First-principles data

According to binary-encounter-Bethe (BEB) theory on G0W0 levels//ωB97X-D3(BJ), gaseous Ti(OH) (name: hydroxotitanium) (remark: not checked against measurements; a ground state's spin is unsure) has a maximum total EI cross section of 7.40 Å² and an electron energy at the ionization cross section maximum of 70 eV. According to binary-encounter-Bethe (BEB) theory on G0W0 levels//ωB97X-D3(BJ), gaseous YCp2 (name: bis(cyclopentadienyl)yttrium) (remark: not checked against measurements) has a maximum total EI cross section of 30.3 Å² and an electron energy at the ionization cross section maximum of 66 eV.